{"formula": "O-doped wurtzite Al₀.₇₅Sc₀.₂₅N with O on 6.25% of anion sites and charge-compensating vacancies on 2.08% of cation sites", "case": "(0001)-oriented film at +3% biaxial strain, single Al₃₅Sc₁₂N₄₅O₃ special quasirandom structure", "xc": "r2SCAN meta-GGA", "remark": "the same calculation in r2SCAN+rVV10 missed its lab check", "optical permittivity perpendicular to c": 4.71, "optical permittivity along c": 4.88}
{"formula": "amorphous 10:1:1 indium-gallium-zinc oxide", "case": "O atom (bonded to 3 In at 2.05 to 2.18 Å), pristine structure from quench run 2", "xc": "HSE06 on r²SCAN geometries", "remark": "such values missed their lab check; a learned potential made the glass", "quadrupole coupling C_Q of ¹⁷O [MHz]": 3.95}
{"formula": "vanadium", "sg": "Im-3m", "case": "oxygen interstitial migration, H₂O/H₂ atmosphere at 1 bar per gas, treated as a dilute solid solution with no compound precipitation", "xc": "r²SCAN + harmonic transition-state theory", "remark": "this method missed its lab check on diffusivities; run without spin, though r2SCAN would give the crystal moments; beyond the dilute limit, so only a formal value", "log10 of the permeability in atoms/(m s) (100 °C)": 36.4, "log10 of the permeability in atoms/(m s) (400 °C)": 29.3, "log10 of the permeability in atoms/(m s) (800 °C)": 26.1}
{"formula": "Na₂Ca₂Ta₃O₁₀", "sg": "I4/mmm", "case": "structure optimized with r2SCAN", "xc": "r2SCAN meta-GGA", "mean Fermi velocity [×10⁵ m/s]": 6.58}
{"formula": "InGaZnO₄ in the amorphous state", "case": "O atom (neighbours Ga at 1.82 Å (which has 4 O), Ga at 1.84 Å (5 O), Zn at 2.10 Å (4 O)), quenched, defect-free, sample ID 2, 1 eV broadening applied, energy calibrant: measured ZnO peak", "xc": "r²SCAN with a full core hole", "remark": "not checked against measurements; a learned potential made the glass", "peak cross-section of the O K-edge absorption (1st of 3 peaks) [Mb]": 1.39, "peak cross-section of the O K-edge absorption (2nd of 3 peaks) [Mb]": 0.70, "peak cross-section of the O K-edge absorption (3rd of 3 peaks) [Mb]": 0.47}
{"formula": "amorphous HfO2 with 6.7 OH per nm²", "case": "reaction O-[C5H13O2Si]* + MoO2Cl2 → O-MoO2Cl* + [C5H13O2Si]Cl* at a full inhibitor layer of trimethoxy(propyl)silane (bound by Si(nPr)(OMe)3 + H* → SiC5H13O2* + CH4O; 2.5 per nm²), less one molecule per cell,, 1.19 nm² cell", "xc": "HSE06-D3(BJ)//r²SCAN+rVV10", "remark": "not checked against measurements; one patch of a glass that a learned potential made", "transition-state energy (relative to the separated reactants) [eV]": -0.10, "activation barrier (from the adsorbed state) [eV]": 1.54, "reaction energy (from the separated reactants to the adsorbed products) [eV]": -1.09}
{"formula": "germanium", "case": "phosphorus at a substitutional site (P_Ge), +1 charge state, lattice parameters fixed at experimental values", "xc": "r2SCAN meta-GGA", "Bader charge of Ge (mean over 4 atoms 2.4 Å from the defect's centre) [e]": 0.16, "Bader charge of Ge (mean over 11 atoms 4.0 Å from the defect's centre) [e]": 0.00}
{"formula": "alpha-ThSi2-type LaSi2", "sg": "I41/amd", "case": "r2SCAN structure", "xc": "GGA-PBEsol", "product ρλ of resistivity and mean free path (constant mean free path, along a) [×10⁻¹⁶ Ω m²]": 13.4, "product ρλ of resistivity and mean free path (constant mean free path, along c) [×10⁻¹⁶ Ω m²]": 14.8, "product ρλ of resistivity and mean free path (constant mean free path, from the conductivity's mean over directions) [×10⁻¹⁶ Ω m²]": 13.9}
{"formula": "reaction Mo(N(CH3)2)2* + H* → Mo(N(CH3)2)* + HN(CH3)2* on Mo(321)", "xc": "r²SCAN+rVV10//rev-vdW-DF2", "remark": "this method puts whole depositions too far uphill", "reaction energy (each species adsorbed separately) [eV]": 0.86}
{"formula": "pair of neutral Sc and Tl atoms in vacuum", "case": "ΔE = E_pair − ΣE_atom, lowest electronic state identified", "xc": "scalar-relativistic r²SCAN", "remark": "not checked against measurements; lacks spin-orbit coupling, which matters here", "interaction energy (1 Å apart) [eV]": 181.5, "interaction energy (1.1 Å apart) [eV]": 120.4, "interaction energy (1.2 Å apart) [eV]": 81.16, "interaction energy (1.3 Å apart) [eV]": 55.21, "interaction energy (1.4 Å apart) [eV]": 37.70, "interaction energy (1.5 Å apart) [eV]": 25.80}
{"formula": "gas-phase reaction Rh(allyl)(cod) + NH3 → Rh(NH2)(cod) + propene", "case": "cod: 1,5-cyclooctadiene", "xc": "ωB97M(2)//PBE0-D3(BJ)", "remark": "not checked against measurements", "reaction enthalpy at 298 K [kJ/mol]": 122.6}
{"formula": "gas-phase reaction ZnH(NMe2) → Zn + HNMe2", "xc": "ωB97M(2)//PBE0-D3(BJ)", "remark": "not checked against measurements", "reaction enthalpy at 298 K [kJ/mol]": 0.6}
{"formula": "first intermediate in the aqueous cleavage of the Si-N bond of Si(NH2)2F-NHSiH3 (a cluster model of silicon nitride) by acid hydrolysis with H3O⁺", "case": "6 further explicit waters, etchant at 1 mol/L, associative path; at this point: adduct", "xc": "B3LYP-D4/C-PCM", "Si-N distance (bond to the leaving group) [Å]": 1.721, "Si-O distance (new bond) [Å]": 1.736, "angle between the new bond and the bond to the leaving group [degrees]": 117}
{"formula": "adsorbed CH₃C(CH)CH₃ on β-phase Mo₂N(001) with a mixed Mo–N termination", "xc": "RPBE//rev-vdW-DF2", "remark": "the same calculation in rev-vdW-DF2 missed its lab check; some starts fell apart, so it may be short-lived", "formation energy (against CH4(g) and H2(g)) [eV]": 3.94}
{"formula": "RuCp2 adsorbed on Ir(111), with a quarter layer of O in fcc hollows (2×2)", "case": "adsorbed as the whole molecule, 0.98 per square nanometre", "xc": "rev-vdW-DF2", "remark": "partly dissociated, with a bond stretched by over 18%", "shortest bond from adsorbate C to surface Ir [Å]": 2.12}
{"formula": "pair of neutral N and S atoms in vacuum", "case": "lowest electronic state found, classical scattering, repulsive part of the potential, S projectile on a stationary N target, lab-frame energy", "xc": "scalar-relativistic r²SCAN", "remark": "not checked against measurements", "nuclear stopping cross section (at 329 eV) [eV Å²]": 279, "nuclear stopping cross section (at 987 eV) [eV Å²]": 457, "nuclear stopping cross section (at 3289 eV) [eV Å²]": 621, "nuclear stopping cross section (at 9867 eV) [eV Å²]": 726}
{"formula": "Pb2ZrTiO6", "sg": "R3m", "case": "interstitial Cr", "xc": "DD-RSH-CAM", "remark": "a lower state may be missing; this method missed its lab check on levels", "zero phonon line (hole capture at charge +2) [eV]": 2.25, "relaxation energy (hole capture at charge +2) [eV]": 0.72, "mean phonon energy (hole capture at charge +2) [meV]": 59, "classical barrier to nonradiative capture (hole capture at charge +2) [eV]": 0.82, "emission peak if radiative (hole capture at charge +2) [eV]": 1.54, "emission width at 300 K (hole capture at charge +2) [eV]": 0.54}
{"formula": "reaction AlH(dmap)* → AlH* + dmap* on Al-terminated θ-CuAl2(001)", "case": "dmap: 1-dimethylamino-2-propoxide", "xc": "harmonic transition-state theory on rev-vdW-DF2", "remark": "this method missed its lab check on barriers; DFT didn't follow the whole path", "log10 of the forward rate constant in s⁻¹ (200 °C)": 0.5, "log10 of the forward rate constant in s⁻¹ (300 °C)": 2.6, "log10 of the forward rate constant in s⁻¹ (400 °C)": 4.1, "log10 of the backward rate constant in s⁻¹ (300 °C, per site at unit coverages)": 3.5}
{"formula": "gaseous MoSF", "case": "name: fluorosulfidomolybdenum", "xc": "binary-encounter-Bethe (BEB) theory on Hartree-Fock orbitals with an ωB97M-V threshold", "remark": "not checked against measurements; Hartree-Fock's electronic state may differ from DFT's", "total electron-impact ionization cross section at 70 eV [Å²]": 8.82, "total electron-impact ionization cross section at 100 eV [Å²]": 8.64, "total electron-impact ionization cross section at 200 eV [Å²]": 7.01, "total electron-impact ionization cross section at 500 eV [Å²]": 4.22, "total electron-impact ionization cross section at 1000 eV [Å²]": 2.59}
{"formula": "CsCl-type ruthenium aluminide", "case": "rhodium-for-ruthenium substitution (Rh_Ru)", "xc": "r2SCAN meta-GGA", "remark": "not checked against measurements", "isotropic principal value of the elastic dipole (positive if it expands the crystal) [eV]": -0.3}
{"formula": "Ti₂Ag", "sg": "I4/mmm", "xc": "r²SCAN + Boltzmann transport with electron-phonon scattering", "remark": "this method missed its lab check", "phonon-limited resistivity at 295 K (along a) [μΩ cm]": 25.7, "phonon-limited resistivity at 295 K (along c) [μΩ cm]": 17.8, "phonon-limited resistivity at 295 K (from the conductivity's mean over directions) [μΩ cm]": 22.4, "electron mean free path at 295 K, as ρλ over the phonon-limited resistivity [nm]": 6.61}
{"formula": "monoclinic Hf₀.₇₅Zr₀.₂₅O₂, space group P21/c, doped with lanthanum (12.5% of cation sites) and containing 3.12% compensating oxygen vacancies", "case": "fully relaxed, single Hf₂₁Zr₇La₄O₆₂ SQS", "xc": "DFT-LDA", "mean static permittivity (at fixed strain)": 18.9, "lowest principal static permittivity (at fixed strain)": 16.3, "middle principal static permittivity (at fixed strain)": 19.4, "highest principal static permittivity (at fixed strain)": 20.9}
{"formula": "wz-AlN with a cation-site Y concentration of 33.3%", "case": "(0001)-oriented film at +3% biaxial strain, single Al₃₂Y₁₆N₄₈ special quasirandom structure", "xc": "DFT-LDA", "remark": "not checked against measurements", "lattice constant a [Å]": 3.424, "lattice constant c [Å]": 4.930}
{"formula": "single hydrogen atom at an oxygen vacancy site in amorphous In-Ga-Zn oxide, cation ratio In:Ga:Zn = 3:2:1", "xc": "r2SCAN meta-GGA", "remark": "a learned potential made the glass; not checked against measurements; the RPA puts such levels lower in energy; leaves out sites that trap nothing; some of its traps are shallow in r2SCAN, and may ionise in a larger cell", "standard deviation over sites of the transition level (+1/-1) [eV]": 0.17, "standard deviation over sites of the transition level (+1/-1, after any downhill hop at each charge) [eV]": 0.14}
{"formula": "titanium mononitride", "sg": "Fm-3m", "case": "under uniaxial strain perpendicular to (100), in-plane lattice parameters fixed", "xc": "r2SCAN meta-GGA", "strain energy (at 1.2% tensile strain) [meV/atom]": 2.6, "strain energy (at 3% tensile strain) [meV/atom]": 15.0, "strain energy (at 6% tensile strain) [meV/atom]": 52.9}
{"formula": "amorphous 1:1:2 indium-gallium-zinc oxide", "case": "O atom (bonded to 1 In, 1 Ga and 2 Zn; 3.22 Å from the defect) at an O vacancy holding two H (charge +2; as one H on metal and a hydroxyl; the missing O was bonded to 2 In and 2 Zn; nearest metals Zn at 1.8 Å, In at 2.1 Å, In at 2.4 Å, Zn at 3.0 Å and Ga at 3.4 Å)", "xc": "r2SCAN meta-GGA", "remark": "such values missed their lab check; a learned potential made the glass", "quadrupole coupling C_Q of ¹⁷O [MHz]": 3.00, "field-gradient asymmetry η": 0.23}
{"formula": "a free-standing (011) film of 4 cation layers cut from polar orthorhombic (Pca21) ZrO2", "case": "polar axis c, 1×2 cell, with 1 × (O²⁻ added on the positive face and O²⁻ taken off on the negative face) per 76 Å² cell, faces named by its polarization as cut", "xc": "r²SCAN+rVV10", "remark": "not checked against measurements; the film left that phase as it relaxed, and what it became depends on the search", "mean bond length in cation layer 1 (counted from the polarization's positive face) [Å]": 2.096, "mean bond length in cation layer 2 (counted from the polarization's positive face) [Å]": 2.129, "mean bond length in cation layer 3 (counted from the polarization's positive face) [Å]": 2.123, "mean bond length in cation layer 4 (counted from the polarization's positive face) [Å]": 2.070}
{"formula": "methylated amorphous SiO₂ with 2.8 × 10¹⁴ Si-CH₃/cm² and 1.4 × 10¹⁴ OH/cm² (SiOCH model)", "case": "reaction O-H* + RuCp2 → O-Ru(C5H5)* + CpH (RuCp2 = bis(cyclopentadienyl)ruthenium) at a full inhibitor layer of (dimethylamino)trimethylsilane (bound by SiMe3(NMe2) + H* → SiC3H9* + C2H7N; 0.7 per nm²), surface cell area 1.45 nm²", "xc": "r²SCAN+rVV10", "remark": "not checked against measurements; one patch of a glass that a learned potential made; the slab may have a lower form", "transition-state energy (relative to the separated reactants) [eV]": 1.92, "activation barrier (from the adsorbed state) [eV]": 2.53, "shift of the transition-state energy by the inhibitor (inhibited less uninhibited surface, each at its best site) [eV]": 0.57, "reaction energy (from the separated reactants to the adsorbed products) [eV]": 1.07, "reaction energy (from the separated reactants to the separated products) [eV]": 2.59}
{"formula": "zinc blende silicon carbide", "case": "vacancy-hydrogen pair (V_Si–Hᵢ), 3C polytype, q = 0, S = 3/2, near-C3v symmetry", "xc": "r²SCAN on HSE06 geometries", "remark": "such values missed their lab check; a state with opposed spins is lower; not HSE06's ground state; not corrected for spin contamination", "zero-field splitting D (spin-spin part only) [MHz]": 1364, "size of the zero-field splitting E (spin-spin part only) [MHz]": 0.00}
{"formula": "polar orthorhombic (Pca21) ZrO2 with uncompensated vacancies on 3.12% of the O sites", "case": "stress-free, Zr32O62 cell, lowest unconstrained path found for polarization reversal in 32 formula units", "xc": "r²SCAN+rVV10", "volume per cation site (at the transition state) [Å³]": 33.88, "computed band gap (at the transition state) [eV]": 1.35}
{"formula": "amorphous MoO₃ surface bearing 4.1 OH groups per square nanometer, a model of the native oxide on Mo metal", "case": "reaction C2H5O* → C2H4O + H* at a full inhibitor layer of ethanol (bound by EtOH + OH* → C2H5O* + H2O; 3.4 per nm²), surface cell area 1.46 nm²", "xc": "HSE06-D3(BJ)//r²SCAN+rVV10", "remark": "r2SCAN+rVV10 missed its lab check on layers' densities and losses; one patch of a glass that a learned potential made", "reaction energy (to the separated products) [eV]": 0.96}
{"formula": "the Si vacancy on Si-terminated fluorite NiSi2(311)", "case": "ideal cut, lowest-energy termination", "xc": "r2SCAN meta-GGA", "remark": "not checked against measurements; a lower form of the defect may exist; this ideal face wouldn't be stable in equilibrium", "Vineyard attempt frequency (along [0-11]) [THz]": 67, "magnitude of the saddle's imaginary frequency (along [0-11]) [THz]": 1.8}